First-principles data

[MACE-MPA-0 (machine-learned potential)] Ag3Bi2O6Tl [C2/m] (remark: doubtful: the cell and its end members may not have kept one structure): energy of mixing from AgTlO2 and AgBiO2 in the R-3m structure = -11.93 meV/atom